{"formula": "hexagonal CuSrP", "sg": "P63/mmc", "case": "neutral strontium vacancy, 24-atom cell, μ_i = μ_i(pure element)", "xc": "PBEsol", "E_form [eV]": 3.47}
{"formula": "monoclinic AlGa6As7", "sg": "Cm", "case": "neutral aluminum-on-gallium antisite (site 1 of 6), 42-atom cell, μ_i = μ_i(pure element)", "xc": "revPBE", "remark": "doubtful: it includes the strain energy of another functional's geometry", "E_form [eV]": -0.29}
{"formula": "CsSb2Se4", "sg": "P-1", "case": "neutral Sb vacancy (5-fold site), 28-atom cell, from the pure elements", "xc": "PBE", "remark": "doubtful: it includes the strain energy of another functional's geometry", "E_form [eV]": 1.78}
{"formula": "zincblende AlAs", "case": "neutral aluminum-on-arsenic antisite, Al-rich environment, 32 atoms per supercell", "xc": "MACE-MPA-0 (machine-learned potential)", "E_form [eV]": 1.54}
{"formula": "HfTiSi4", "sg": "Amm2", "case": "neutral Ti vacancy, under -2.4% of biaxial strain in the (010) plane (on the ordered crystal's own axes), 30-atom cell, from the pure elements", "xc": "PBE", "E_form [eV]": 2.48}
{"formula": "MnNiP", "sg": "P-62m", "case": "neutral Mn-on-Ni antisite, 27-atom cell, from the pure elements", "xc": "PET-OMat-S (machine-learned potential)", "E_form [eV]": -0.13}
{"formula": "trigonal SnTiS2Se2", "sg": "P3m1", "case": "neutral selenium vacancy (next to 3 Ti), 24-atom cell, μ_i = μ_i(pure element)", "xc": "rev-vdW-DF2", "E_form [eV]": 2.14}
{"formula": "trigonal AlGaP2", "sg": "P3m1", "case": "neutral phosphorus vacancy (site 6 of 6), 36-atom cell, μ_i = μ_i(pure element)", "xc": "MACE-MPA-0+D3(BJ) (machine-learned potential)", "E_form [eV]": 2.86}
{"formula": "Hf3ZrS8", "sg": "P-3m1", "case": "neutral S vacancy (site 3 of 4), 36-atom cell, from the pure elements", "xc": "r2SCAN", "remark": "doubtful: it includes the strain energy of another functional's geometry", "E_form [eV]": 4.29}
{"formula": "rhombohedral GaP", "sg": "R-3m", "case": "neutral gallium-on-phosphorus antisite, +0.75% biaxial (0001) strain, 28-atom supercell, Ga-rich conditions", "xc": "PET-OMAD-S (machine-learned potential)", "E_form [eV]": 0.93}
{"formula": "rhombohedral CrTiC2", "sg": "R-3m", "case": "neutral chromium vacancy, 28-atom cell, μ_i = μ_i(pure element)", "xc": "r2SCAN", "remark": "doubtful: it includes the strain energy of another functional's geometry", "E_form [eV]": 4.40}
{"formula": "monoclinic HgCd5S6", "sg": "Cm", "case": "neutral sulfur vacancy (site 3 of 6), 24-atom cell, μ_i = μ_i(pure element)", "xc": "PET-OMat-S+D3(BJ) (machine-learned potential)", "E_form [eV]": 2.78}
{"formula": "trigonal AlGaNAs", "sg": "P3m1", "case": "neutral aluminum-on-gallium antisite (4-fold site), 32-atom cell, μ_i = μ_i(pure element)", "xc": "PBEsol", "E_form [eV]": -1.45}
{"formula": "SnSi4C5", "sg": "R3m", "case": "neutral Sn-on-Si antisite (site 4 of 4), 40-atom cell, from the pure elements", "xc": "PBEsol", "E_form [eV]": 2.53}
{"formula": "hexagonal ZrHfN2", "sg": "P-6m2", "case": "neutral hafnium vacancy, referenced to the elemental phases, 36 atoms per supercell, biaxial ε_∥ = -1.2% in (0001)", "xc": "SevenNet-l3i5 (machine-learned potential)", "E_form [eV]": 3.72}
{"formula": "orthorhombic NiPtCo2", "sg": "Pmmm", "case": "neutral interstitial carbon atom, 32-atom cell, μ_i = μ_i(pure element)", "xc": "PET-OMat-S (machine-learned potential)", "E_form [eV]": 1.27}
{"formula": "MgO", "sg": "R-3m", "case": "neutral Mg vacancy, under -2.4% of biaxial strain in the (111) plane, 32-atom cell, Mg-rich", "xc": "SevenNet-l3i5 (machine-learned potential)", "E_form [eV]": 7.95}
{"formula": "orthorhombic W2GeSiO8", "sg": "Pmmm", "case": "neutral oxygen vacancy (next to 2 Si), 36-atom cell, μ_i = μ_i(pure element)", "xc": "PBE", "E_form [eV]": 5.24}
{"formula": "A7 Sb", "case": "neutral interstitial hydrogen atom, 32-atom cell, μ_i = μ_i(pure element)", "xc": "PET-OMat-S (machine-learned potential)", "E_form [eV]": 0.95}
{"formula": "B2S2Te", "case": "neutral boron-on-tellurium antisite in a sheet, 35-atom cell, μ_i = μ_i(pure element)", "xc": "MACE-MPA-0 (machine-learned potential)", "E_form [eV]": -1.70}
{"formula": "rhombohedral Al4C3", "sg": "R-3m", "case": "neutral carbon-on-aluminum antisite (4-fold site), -1.5% biaxial (0001) strain, 28-atom supercell, C-rich conditions", "xc": "SevenNet-l3i5 (machine-learned potential)", "E_form [eV]": 4.19}
{"formula": "rhombohedral SnC", "sg": "R3m", "case": "neutral interstitial copper atom, C-rich environment, 32 atoms per supercell", "xc": "PBE+D3(BJ)", "remark": "doubtful: it includes the strain energy of another functional's geometry", "E_form [eV]": 2.85}
{"formula": "monoclinic SnGe4SiN8", "sg": "C2/m", "case": "neutral silicon-on-germanium antisite (6-fold site), 28-atom cell, μ_i = μ_i(pure element)", "xc": "PBEsol", "E_form [eV]": -2.26}
{"formula": "orthorhombic Hf2SrBaO6", "sg": "Cmmm", "case": "neutral strontium self-interstitial, 30-atom cell, μ_i = μ_i(pure element)", "xc": "SevenNet-0+D3(BJ) (machine-learned potential)", "E_form [eV]": 5.78}
{"formula": "orthorhombic SnSi7", "sg": "Pmm2", "case": "neutral tin vacancy, Si-rich environment, 32 atoms per supercell", "xc": "MACE-MPA-0 (machine-learned potential)", "E_form [eV]": 2.42}
{"formula": "triclinic Mn4MgO6", "sg": "P-1", "case": "neutral interstitial fluorine atom, 33-atom cell, μ_i = μ_i(pure element)", "xc": "r2SCAN", "remark": "doubtful: it includes the strain energy of another functional's geometry", "E_form [eV]": -2.15}
{"formula": "GaSe", "case": "neutral selenium-on-gallium antisite in a sheet, Se-rich environment, 36 atoms per supercell", "xc": "PBEsol", "E_form [eV]": 1.85}
{"formula": "hexagonal ZnCu3", "sg": "P-6m2", "case": "neutral zinc vacancy, Zn-rich environment, 36 atoms per supercell", "xc": "optB88-vdW", "remark": "doubtful: it includes the strain energy of another functional's geometry", "E_form [eV]": 0.92}
{"formula": "tetragonal GaTh2", "sg": "I4/mcm", "case": "neutral thorium vacancy, Th-rich environment, 24 atoms per supercell", "xc": "PET-MAD-S 1.6 (machine-learned potential)", "E_form [eV]": 2.54}
{"formula": "MgZnO2", "sg": "P3m1", "case": "neutral Mg interstitial, 36-atom cell, from the pure elements", "xc": "PBE+D3", "remark": "doubtful: it includes the strain energy of another functional's geometry", "E_form [eV]": 1.43}
{"formula": "trigonal MoNbTi2N4", "sg": "P3m1", "case": "neutral nitrogen vacancy (next to 6 Ti), 32-atom cell, μ_i = μ_i(pure element)", "xc": "rev-vdW-DF2", "remark": "doubtful: it includes the strain energy of another functional's geometry", "E_form [eV]": 3.88}
{"formula": "trigonal SnNbS2Se2", "sg": "P3m1", "case": "neutral sulfur-on-tin antisite, 24-atom cell, μ_i = μ_i(pure element)", "xc": "LDA", "remark": "doubtful: it includes the strain energy of another functional's geometry", "E_form [eV]": 1.39}